Computed values

| Compound | Symmetry | Case | Functional | Remark | Result | lab value |
|---|---|---|---|---|---|---|
| 4H-Ag | - | +1.2% [11$\bar{2}$0] uniaxial strain | MACE-MPA-0 (machine-learned potential) | - | energy relative to the unstrained cell 0.542 meV/atom; uniaxial stress, positive in tension 0.769 GPa | - |
| monoclinic LaGaZn | C2/m | - | PBEsol | - | formation energy -0.6 eV per atom | - |
| Zr3VIn2C2 | P3m1 | - | PBEsol | - | bulk modulus 133 GPa | - |
| hexagonal ZnMoN$_{2}$ | P6$_{3}$/mmc | - | PBEsol on HSE06 bands+SOC | - | electron mobility at 300 K (mean over directions) 94.19 cm²/(V s); electron mobility at 300 K (in the basal plane) 84.43 cm²/(V s); electron mobility at 300 K (along c) 113.7 cm²/(V s); hole mobility at 300 K (mean over directions) 68.79 cm²/(V s); hole mobility at 300 K (in the basal plane) 69.48 cm²/(V s); hole mobility at 300 K (along c) 67.42 cm²/(V s) | - |
| rhombohedral Tl$_{6}$WO$_{12}$ | R$\bar{3}$ | - | r2SCAN | doubtful | mean electronic relative permittivity 6.994; long-wavelength refractive index (mean over directions) 2.644 | - |
| β-SrGeP$_{2}$O$_{8}$ | - | +1% [010] uniaxial strain | r2SCAN | - | energy relative to the unstrained cell 0.890 meV/atom; uniaxial stress, positive in tension 2.339 GPa | - |
| Sc2Zr2BiSb | I4mm | on the lattice of Sc2Ti2BiSb | PBEsol | - | density of states within about 0.2 eV of the Fermi level 0.786 states/eV per atom | - |
| L12 NbCo$_{3}$ | - | - | MS1 | - | density of states within about 0.2 eV of the Fermi level 0.613 states/eV per atom; mean Fermi velocity 3.199 10⁵ m/s | - |
| tetragonal TiCo$_{2}$Al$_{3}$ | P4/mmm | - | HSE06 | - | formation energy -0.4 eV per atom | - |
| tetragonal In$_{2}$GaAl$_{2}$N$_{5}$ | I$\bar{4}$m2 | - | SevenNet-l3i5 (machine-learned potential) | - | lowest optical phonon at the zone centre (negative if imaginary) 88.38 cm⁻¹ | - |
| Al3Ni2 | Cmmm | - | PBEsol | - | density 4.915 g/cm³; mean distance to the nearest neighbour 2.461 Å; lattice constant a 4.058 Å; lattice constant b 11.94 Å; lattice constant c 2.766 Å; mean distance from the Al site to its first shell of neighbours 2.777 Å | Al3Ni2 (hexagonal, P-3m1): density = 4.76 g/cm³ |
| hexagonal Sc$_{3}$CoAl$_{3}$SiGe | P$\bar{6}$ | - | PBEsol | - | volume 16 Å³ per atom | - |
| tetragonal ZrSn$_{2}$GeO$_{8}$ | I$\bar{4}$ | - | SG4 | - | lowest optical phonon at the zone centre (negative if imaginary) 53.61 cm⁻¹ | - |
| orthorhombic La$_{2}$GeSi | Amm2 | - | PET-OMAD-S (machine-learned potential) | - | lowest optical phonon at the zone centre (negative if imaginary) 90.30 cm⁻¹ | - |
| cubic MnAl | Pm$\bar{3}$m | - | r2SCAN | without LO-TO splitting | highest zone-center phonon 313 cm⁻¹ | - |
| monoclinic CaPbO$_{3}$ | C2/m | - | MACE-MPA-0+D3(BJ) (machine-learned potential) | without LO-TO splitting | highest zone-center phonon 579 cm⁻¹ | - |